HSE06 on r²SCAN geometries gives a Zn atom (bonded to 4 O; 3.62 Å from the defect) at an O vacancy (charge +2; the missing O was bonded to 3 In; nearest metals In at 2.0 Å, In at 2.3 Å, Zn at 3.3 Å, In at 3.3 Å and In at 3.6 Å) in amorphous In-Zn mixed oxide with a molar In-to-Zn ratio of 2:1 (remark: such values missed their lab check; a learned potential made the glass; the structure isn't a minimum in HSE06; includes a lasting rearrangement of the glass) a quadrupole coupling C_Q of ⁶⁷Zn of -6.2 MHz.
transition-state theory on r²SCAN+rVV10 gives the etch step (*Ge)2GeF2 + HF(g) + H2O(g) → (*Ge)GeF3 + *GeH + H2O(g) (HF breaking the Ge-Ge back bond, with H2O as the proton's relay; once the site has reacted with 1 HF) on slab of Ge(111) whose top-layer atoms are each capped with one H (1.25 nm² surface cell) (remark: this method missed its lab check on barriers; a lower path may exist) a log10 of the rate constant of crossing the barrier in s⁻¹ (from the adsorbed state, 25 °C) of -17.7, a log10 of the rate constant of crossing the barrier in s⁻¹ (from the adsorbed state, 250 °C) of -5.3 and a log10 of the rate constant of crossing the barrier in s⁻¹ (from the adsorbed state, 600 °C) of 1.4.
HSE06-D3(BJ)//r²SCAN+rVV10 predicts that the reaction PH3(g) → PH2* + H* (dissociative adsorption; PH2 goes to the In rest atom and H to the In adatom) at an adatom and the nearest rest atom (bare In and bare In) on clean InN(0001)-(2×2) with In adatoms (1.30 nm² surface cell) (remark: r2SCAN+rVV10 missed its lab check on barriers; its electronic state is in doubt; the surface has already gained unpaired spins) has an activation barrier (from the adsorbed state) of 0.79 eV.
r²SCAN+rVV10 predicts that the reaction Ga(C2H5)3(g) + H* → Ga(C2H5)2* + C2H6(g) (exchange with a surface group; the molecule's C atom bonds to the surface group's H atom, and the rest of the molecule stays on the surface) at a surface P atom on H-passivated GaP(001) with a 2×2 reconstruction (one H per dimer, 1.18 nm² cell) (remark: not checked against measurements) has an adsorption energy before reaction (negative if bound) of -1.21 eV, a reaction energy (from the separated reactants to the separated products) of -1.59 eV and a reaction energy (from the separated reactants to the adsorbed products, before desorption) of -1.49 eV.
r²SCAN+rVV10 gives (001)-oriented polar orthorhombic Hf₀.₅Zr₀.₅O₂ (space group Pca2_1) between short-circuited oxygen-terminated IrO₂(100) electrodes (8 cation planes thick, ordered alloy, rutile IrO2 strained to fit the film, abrupt single-domain model, polarization counted from cubic fluorite, with 1 O added for each outermost cation at its top interface) (remark: not checked against measurements) an energy difference between the polarities (polarized up minus down) of -0.92 J/m².
PBEsol gives Ni at the coincidence interface of Rh(111) with N-terminated wurtzite AlN(000-1) (one solute atom per 0.75 nm², matched at 4:3 surface cells, rotated by 30°, AlN strained by -0.1% and -0.1%) (remark: the same calculation in r2SCAN missed its lab check; an idealized interface, with no sites tried inside the AlN; includes a transfer of charge that parted faces wouldn't have) a Rice-Wang change in the work of separation per solute atom (negative if embrittling) (solute on the AlN fracture surface) of -0.69 eV.
r2SCAN gives Al₃Nb (I4/mmm) (D0₂₂, (001)[010] shear, other stress components relaxed) a true shear stress (at 21% shear strain) of 18.8 GPa.
HSE06 gives F occupying the oxygen site in amorphous 4:1:1 In-Ga-Zn oxide (O site, d(In–O) = 2.08, 2.12, 2.13 Å in the defect-free cell) (remark: a learned potential made the glass; not checked against measurements; one site in one model; includes a lasting rearrangement of the glass) a Fermi level, counted upwards from the conduction band minimum, at which the ion takes two electrons and parts into a neutral O vacancy and a distant ion (charge +1) of 0.81 eV.
PBEsol predicts that perfect-lattice bcc Mo (uniaxial tension normal to (110) at 0 K, lateral lattice fixed, no shear, minimal cell (slip suppressed)) (remark: not checked against measurements) has an ideal tensile strength (the highest normal stress) of 46.7 GPa.
r²SCAN+rVV10 gives a free-standing (101) film of 3 cation layers cut from rutile (P42/mnm) SnO2 (bare) (remark: not checked against measurements) a mean bond length in cation layer 1 (counted from the surface, mean of both faces) of 2.043 Å and a mean bond length in cation layer 2 (counted from the surface, mean of both faces) of 2.060 Å.
RPBE//rev-vdW-DF2 gives cyclo[CCHCHCHCHCH](ads) on Rh(100) (remark: the same calculation in rev-vdW-DF2 missed its lab check) a formation energy (against CH4(g) and H2(g)) of 7.14 eV.
LDA gives monoclinic (P21/c) Hf0.5Zr0.5O2 with Ga on 9.38% of the cation sites and V on 9.38% of the cation sites (stress-free, one quasi-random Hf13Zr13Ga3V3O64 cell) (remark: not checked against measurements) an energy relative to the polar Pca21 phase of -33.0 meV per formula unit.
PBEsol on r²SCAN geometries predicts that an Al-for-Ir substitution in IrSi (Pnma) (rich limits from the elemental reference phases or the onset of spontaneous vacancy formation, neglecting secondary compound phases) (remark: not checked against measurements) has a solution energy (Ir-rich, Al from bulk Al) of 0.55 eV and a solution energy (Si-rich, Al from bulk Al) of -0.90 eV.
r²SCAN + T-matrix and Boltzmann transport predicts that Mo on Zn's site in wurtzite ZnO (P63mc) (charge +2, 2 unpaired electrons, no free-carrier scattering, averaged over directions) (remark: this method missed its lab check on dopants that give free carriers; the defect's scattering is probably a little low; leaves out scattering by the defect's spin or reorientation; rough, as an atom is too loosely held to be harmonic; its structure depends on the supercell's size) has a lattice thermal conductivity at 300 K (1e17 defects/cm³) of 47.9 W/(m K), a lattice thermal conductivity at 300 K (1e18 defects/cm³) of 47.0 W/(m K), a lattice thermal conductivity at 300 K (1e19 defects/cm³) of 42.1 W/(m K), a lattice thermal conductivity at 300 K (1e20 defects/cm³) of 26.6 W/(m K) and a lattice thermal conductivity at 300 K (1e21 defects/cm³) of 9.48 W/(m K).
DD-RSH-CAM predicts that B on Si's site in ZrSiO4 (I41/amd) (remark: this charge state isn't settled) has a distance from the B atom to its nearest neighbour, O (charge +3) of 1.32 Å and a displacement of the B atom from the lattice site (charge +3) of 0.56 Å.
r2SCAN predicts that a vanadium-for-Al substitution in cubic AlP has a Bader charge of the V atom (defect charge +1) of 1.38 e, a Bader charge of the V atom (defect charge 0) of 1.32 e and a Bader charge of the V atom (defect charge -1) of 1.19 e.
r2SCAN gives WC (P-6m2) (WC-type structure, under a constant hydrostatic pressure of 8 GPa, in tension along [0001], other stresses relaxed, stress and strain counted from the hydrostatic state) a volume change (at 1% tensile strain) of 0.6 %, a volume change (at 2.5% tensile strain) of 1.6 %, a volume change (at 5% tensile strain) of 3.2 %, a volume change (at 7.5% tensile strain) of 4.9 %, a volume change (at 10% tensile strain) of 6.5 % and a volume change (at 12.5% tensile strain) of 8.2 %.
r2SCAN gives HfB2 (P6/mmm) (AlB2-type structure, in tension along [2-1-10], other stresses relaxed) (remark: past the first instability in r2SCAN) a volume change (at 12.5% tensile strain) of 8.8 %, a volume change (at 15% tensile strain) of 10.7 %, a volume change (at 17.5% tensile strain) of 12.6 %, a volume change (at 20% tensile strain) of 14.3 %, a volume change (at 22.5% tensile strain) of 16.3 % and a volume change (at 25% tensile strain) of 18.0 %.
rev-vdW-DF2 predicts that the reaction AlH(N(CH3)2)2* → Al(N(CH3)2)2* + H* on Al-terminated NiAl(100) (remark: this method missed its lab check) has an activation barrier from the adsorbed reactant of 0.53 eV and an energy of the transition state relative to the gas-phase reactant of -2.91 eV.
optB88-vdW//rev-vdW-DF2 gives the reaction SiH3Cl* → SiH3* + Cl* on Si-terminated C54-TiSi2(111) precovered with 1.7 C6H6 per nm² (1.82 nm² cell) (remark: the same calculation in rev-vdW-DF2 missed its lab check on clean surfaces' barriers; only an estimate, as no saddle converged) a reverse activation barrier from the separately adsorbed products of 0.49 eV and an energy of the transition state relative to the gas-phase reactant of -0.31 eV.
HSE06 ΔSCF on r²SCAN geometries gives the nearest metal to an H on metal at an O vacancy holding two H (charge +2) in amorphous InGaZnO_x (In/Ga/Zn molar ratio 1/3/6) (remark: not checked against measurements; a learned potential made the glass; some sites aren't minima in HSE06; some sites include a lasting rearrangement of the glass) a scatter (1σ) of the core-level Ga 2p binding-energy shift (over 6 sites where that is Ga) of 0.23 eV.
rev-vdW-DF2 gives the band of the bend of NH bonded to Mo and Si (the lower in wavenumber of 2 such; one mode per cell) at the reacting site after the step N-H* + MoO2Cl2 → N-MoO2Cl* + HCl on Si(100)-(2×1) with coadsorbed NH₂ and H (one pair per dimer, all NH₂ along one edge of the dimer row) (cell area 1.2 nm²) (remark: not checked against measurements; the product may have lower forms) an infrared intensity (per cell, field normal to the surface) of 2.5 km/mol.
r2SCAN gives Zn diffusion along the Σ13 (320)[001] symmetric tilt grain boundary in fcc Cu (remark: this method missed its lab check; may depend on the cell's width) a migration barrier of the Zn interstitial or interstitialcy (along [2-30]) of 1.43 eV.
HSE06 predicts that Y on Hf's site next to Zr on Hf's site in monoclinic HfO2 (P21/c) (charge 0, spin 1/2, about C1 symmetry, nucleus: O with 3 Hf at 2.05 to 2.17 Å, 2.62 Å from the atom with the most spin) has an isotropic ¹⁷O hyperfine coupling a of -15.3 MHz, an axial ¹⁷O hyperfine coupling b (A∥ = a + 2b) of -15.0 MHz, a quadrupole coupling eQVzz/h of ¹⁷O of -1.33 MHz, a field-gradient asymmetry η of 0.76, a net spin on the atom (in its Voronoi cell) of 0.087 electrons and a net s spin on the atom (in its PAW sphere) of 0.003 electrons.
rev-vdW-DF2 gives IrF₅* dissociation to IrF₄* + F* at the (100) surface of iridium (remark: this method puts whole depositions too far uphill) a reaction energy (each species adsorbed separately) of -0.40 eV.
PBEsol gives randomly distributed substitutional Al on Y sites in AlY (Cmcm) (c = 6.2/100 per lattice site, or 12% relative to Y sites only) (remark: even the perfect host changes shape in PBEsol, so it may not keep this structure; the lattice partly rebuilt itself on relaxing; a cell changed shape, which a film might not allow) a density of 3.94 g/cm³ and a volume change from the perfect crystal with as many sites (uncertain by 0.5 points or more) of -7.7 %.
r²SCAN+rVV10 gives CH3COOH adsorbed on clean GaSb(110) (intact molecule, surface coverage 0.63 nm^-2) a shortest bond from adsorbate O to surface Ga of 2.07 Å, a largest change in C-O bond length on adsorption of -0.043 Å, a largest change in O-H bond length on adsorption of 0.023 Å and a largest change in C-C bond length on adsorption of -0.012 Å.
optB88-vdW//rev-vdW-DF2 gives TiCpCl3 adsorbed on Al-terminated Al3Ti(110) precovered with 17.1 H per nm² (surface cell area 1.4 nm²) (remark: the same calculation in rev-vdW-DF2 missed its lab check on clean surfaces; the layer rearranges into a higher form than its reference, and a lower one may exist; the search may have missed a lower arrangement of the layer) an adsorption energy (negative if bound) of -1.24 eV and a change in adsorption energy from the clean surface (positive if weaker) of -0.18 eV.
CCSD(T)//PBE0-D3(BJ) gives the gas-phase reaction RhCl3 + H2 → RhHCl2 + HCl (remark: not checked against measurements; a ground state's spin is unsure; a large T1 diagnostic; the program warned about an electronic state) a reaction enthalpy at 298 K of -32.1 kJ/mol.
r2SCAN gives Zn-site-doped InGaZnO₄ (R3m, Y/(Y + Zn) = 6.25 at.%, N_Y = 7.7×10²⁰ cm⁻³) (layered Ga/Zn ordering, periodically repeated neutral impurities, r2SCAN lattice of the pure host crystal, spin-orbit coupling not included) (remark: the same calculation in HSE06 missed its lab check) a theoretical change in the band gap on doping (between the host-like band edges) of 0.084 eV.
HSE06 predicts that a defect pair of a F-for-O substitution and a Ti-for-Mg substitution in MgO (charge 0, spin 3/2, about Cs symmetry, nucleus: O with 5 Mg at 2.00 to 2.11 Å and 1 Ti at 2.22 Å, 2.22 Å from the atom with the most spin, mean of 2 alike) has a net p spin on the atom (in its PAW sphere) of 0.024 electrons.
r2SCAN gives an interstitial Fe atom in 4H-CSi (4H polytype, charge +2, atom: Fe with 6 Si at 2.11 to 2.62 Å and 6 C at 2.13 to 2.18 Å, part of the defect) a Bader charge of Fe (ground state) of 0.39 e.